Task: estimate the PBE0 with 28% exact exchange result for Sr2AlSbO6 (space group I4/mmm) (share: 28).
Answer: PBE0 band gap with 28% exact exchange 4.85 eV